| Crystal | Symmetry | System | Functional | Remark | Result |
|---|---|---|---|---|---|
| RbInAsH | P63mc | - | DFT (PBEsol) | - | frequency of the lowest Γ-point optical mode (negative values denote imaginary frequencies) 40.56 1/cm |
| InAl4N2As3 | I-4m2 | - | optB86b-vdW | - | density of electronic states g(E) within roughly 0.2 eV on either side of the Fermi level 0.128 states/eV per atom |
| Pb4Sn3S6Se | Cm | -1% [010] uniaxial strain | hybrid DFT (HSE06) | - | b 4.145 angstrom; theoretical density 6.550 g cm⁻³; avg. NN distance r_NN 2.797 angstrom |
| SnWS2Se2 | C2/m | - | DFT (LDA) | doubtful: it includes the strain energy of another functional's geometry | ΔE_f -0.39 eV/atom |